Calculated properties

Task: estimate the r2SCAN result for Pd₅GaAl₂ [I4/mmm].
Answer: D_calc 9.43 g/cm³, energy relative to the most stable decomposition products 61 meV atom⁻¹, energy of cohesion 4.54 eV atom⁻¹ and electronic density of states at the Fermi level N(E_F) 0.36 per eV per atom